DFT results

chalcopyrite AgGaS2, substitutional Te on the Ag site (Te_Ag), Te doping level: 25% by HSE06 (remark: doubtful) -> calculated largest energy gap near the Fermi level 0.693 eV [experimental value: undoped AgGaS2 (I-42d): band gap = 2.56 eV]